Simulation summary

Within optPBE-vdW, La$_{2}$Pd$_{2}$PBiO$_{2}$ (space group P4mm) is found to have a formation energy per atom of -1.93 eV atom⁻¹.
Within DFT-PBEsol, CrFeCoPb (space group F-43m) is found to have a formation energy per atom of 0.49 eV atom⁻¹.
Within PET-OMat-S (machine-learned potential), TiRuNiAl (space group F-43m) is found to have a formation energy per atom of -0.68 eV atom⁻¹.
ScZrNi$_{2}$ (space group Fm-3m) was studied in DFT (LDA), where its formation energy per atom equals -0.45 eV atom⁻¹.
Ba$_{3}$SrZn$_{2}$As$_{2}$Sb$_{2}$ (space group Pm) was studied in MACE-MPA-0 (machine-learned potential), where its formation energy per atom equals -0.88 eV atom⁻¹.
Within AM05, MnFe$_{3}$Al$_{6}$ (space group Amm2) (remark: doubtful: it includes the strain energy of another functional's geometry) is found to have a formation energy per atom of -0.33 eV atom⁻¹.
HgAlSI (space group P3m1) was studied in DFT-r2SCAN (remark: doubtful: it includes the strain energy of another functional's geometry), where its formation energy per atom equals -0.72 eV atom⁻¹.
ZrPtGa (space group P6$_{3}$/mmc) was studied in DFT-r2SCAN, where its formation energy per atom equals -1.00 eV atom⁻¹.